{"compound": "CH3CH2CH2C on the (110) surface of molybdenum", "method": "rev-vdW-DF2", "nearest-neighbour C_ads–Mo_surf distance [Å]": 2.08, "longest intra-adsorbate C-C bond length [Å]": 1.53}